freestanding ZrO₂ membrane with (112) faces and 8 cation layers, derived from the tetragonal P42/nmc polymorph, indexed on a 3.6 × 3.6 × 5.2 Å cell, with 3 H2O taken up on each face per 37 Å² cell / r²SCAN+rVV10 (remark: not checked against measurements; the bare film is only metastable; it may have no barrier to the lower form; some molecules are loosely bound and turn easily; sensitive to the arrangement of H; only metastable) / ΔIP vs. bare film (bulk VBM reference, mean of both surfaces): 0.15 eV